α-Al2O3, Hf–H defect pair (Hf_Al–H_i), charge -2, C1 symmetry, local vibrational mode: the 2nd highest of 3 by PBEsol at r2SCAN's lattice => ν_harm 1709 cm-1
otherwise H-passivated Si(001)-(2×1) surface, band of the Ge-Cl stretch of Cl bonded to Ge (one mode per cell) at the reacting site after the step SiH3Cl(g) → SiH3* + Cl* (at the two atoms of one dimer (bare Ge and bare Ge)), cell covering 2.4 square nanometres by rev-vdW-DF2 (remark: the product may have lower forms) => ν̃_harm 356 cm-1